Co2Nb3Si4Ta (C2, #5) was studied in DFT-r2SCAN, where its E_f equals -0.7 eV atom⁻¹.